At the optB88-vdW//rev-vdW-DF2 level, the reaction SiH3OC(CH3)(CHC(CH3)(O))* → SiH2OC(CH3)(CHC(CH3)(O))* + H* on Ni(111) (remark: not checked against measurements; a lower, chelated state may have been missed) shows a Δ_rE for separately adsorbed species of -2.02 eV.
According to r2SCAN-D4/SMD//B3LYP-D4, aqueous Ge-O scission with F⁻ as the etching species (GeH2(SiH3)-OH cluster for SiGe) (3 further explicit waters, etchant at 1 mol/L, associative path) (remark: this method missed its lab check; no saddle was found, so a constrained structure stands in for it) has an activation free energy from the separated reactants to the first transition state (Ge–F bond formation) at 25 °C of 44.0 kJ/mol and a relative Gibbs energy of TS3 (Ge-O scission, 25 °C, separated reactants = 0) of 78.7 kJ/mol.
At the LAK on r2SCAN geometries level, an O atom (bonded to 2 In and 2 Zn; 3.72 Å from the defect) at interstitial H (charge -1; as a hydroxyl; nearest metals Zn at 2.3 Å, Zn at 2.3 Å, Zn at 2.4 Å, Zn at 2.5 Å and Zn at 2.7 Å) in amorphous InZnO_x (In/Zn = 1/3) (remark: such values missed their lab check; a learned potential made the glass; it may ionize in a larger cell; metals trap two of the electrons, and in HSE06 such forms are almost never as stable as charge +1; includes a lasting rearrangement of the glass) shows a ¹⁷O QCC (C_Q) of -3.35 MHz.
According to r²SCAN, interstitial H in W (Pm-3n, No. 223) (under 1 bar of H2, if no compound forms) has a log10 of the equilibrium concentration of dissolved H in atoms per host atom at 100 °C of -11.0, a log10 of the equilibrium concentration of dissolved H in atoms per host atom at 400 °C of -7.5 and a log10 of the equilibrium concentration of dissolved H in atoms per host atom at 800 °C of -5.9.